Formula & Space group & System & Theory & Result & measured \\
\hline
W$_{17}$VSe$_{36}$ & P$\bar{6}$m2, hexagonal & - & HSE06+D3 & mass density 9.85 g/cm3; energy above the lowest-energy combination of other phases 18 meV/atom & - \\
In$_7$MgSi$_4$F$_{24}$ & P$\bar{4}$3m, cubic & - & DFT-r2SCAN & formation energy -2.71 eV per atom & - \\
AgInSeS & I212121 & pair: Ag In & PET-MAD scaled to r2SCAN+rVV10, in a cluster expansion on structures that the potential relaxed and DFT didn't & order–disorder transition temperature from an MLIP-based cluster expansion scaled to DFT 1910 K; temperature of complete disorder from a cluster expansion fitted to a machine-learned potential and scaled to DFT 1950 K; degree of antisite disorder at T = 1000 K from an ML-potential cluster expansion rescaled to DFT 0.0 %; chemical ordering energy from a cluster expansion fitted to a machine-learning potential and rescaled to DFT 95 meV/atom & - \\
gamma-germanium monotelluride & - & - & r2SCAN+rVV10 & formation energy -0.03 eV per atom & GeTe (R3m): formation enthalpy = -7.8 kcal/mol (298 K) \\
Al$_9$Mg$_4$KSi$_9$O$_{36}$ & P1, triclinic & - & DFT-r2SCAN & mass density 2.57 g/cm3; energy above the lowest-energy combination of other phases 24 meV/atom; atomization energy per atom 6.24 eV per atom & - \\
HfGeSe & P4/nmm, tetragonal & - & r2SCAN+rVV10 & mass density 9.81 g/cm3; energy above the lowest-energy combination of other phases -54 meV/atom; atomization energy per atom 5.57 eV per atom; total DOS at the Fermi energy 0.11 per eV per atom & density = 9.8 g/cm³ (tetragonal, X-ray density from lattice parameters) \\
In$_2$Sc$_2$N & R$\bar{3}$m, rhombohedral & (10$\bar{1}$4) slab & DFT-r2SCAN & electron work function 3.36 eV & - \\
Y$_4$As$_3$ & R$\bar{3}$m, rhombohedral & - & r2SCAN+D4 & formation energy -1.51 eV per atom & - \\